Computed values

When an isolated sheet of Mn₂AsPS₆ is calculated with WC, the magnetic moment is 0.4 μB per atom.
When the Siᵢ⁰ defect in IrAgSi₂ [No. 31] (supercell size: 32 atoms, reference: pure elements) is calculated with DFT-LDA (remark: doubtful: it includes the strain energy of another functional's geometry), the formation energy is 1.1 eV.